DFT results

At the r2SCAN+rVV10 level, CsCl-type InLa shows a magnetic moment of 0.00 Bohr magnetons per atom. According to PBEsol, a TeTi2(011) slab (Pnma, No. 62) has a γ_surf of 1.16 J/m2. According to r2SCAN+rVV10, a neutral vacant selenium site (Va(Se)) in HfSe6Zr2 (P-3m1, No. 164) (selenium-rich environment) has a formation enthalpy of 3.18 eV. According to r2SCANh, Cd7Ga8HgP8S8 (P1, No. 1) has a theoretical Eg^SOC of 2.13 eV, a crystallographic density Dx of 4.75 g/cm³ and a ΔE vs. competing phases of 42 meV/atom. At the r2SCAN+U level, Li3Ni5O10 (P1, No. 1) shows a bulk modulus B of 110 GPa. According to r2SCAN+U, MgMo7Nb8O32 (Cm, No. 8) has a magnetic moment of 0.04 Bohr magnetons per atom. At the r2SCAN level, Fe9Sc2Th (R-3m, No. 166) shows a bulk modulus B of 128 GPa. According to r2SCAN, a GaOY3(010) slab (Cmcm, No. 63) has an adsorption energy of the undissociated H2 molecule with the r²SCAN meta-GGA of -0.26 eV.